Formula, Symmetry, Case, Method, Bader charge of Cu (in the lowest state) [e], Magnetic moment of Cu (in the lowest state) [μB], Relaxation volume (in the lowest state) [Å³], Shortest Cu-Al distance (in the lowest state) [Å], Shortest Cu-Ti distance (in the lowest state) [Å]
hexagonal AlTi2N, P6_3/mmc, copper hopping between interstitial positions, r2SCAN meta-GGA, -2.60, 0.0, 9.0, 2.19, 2.78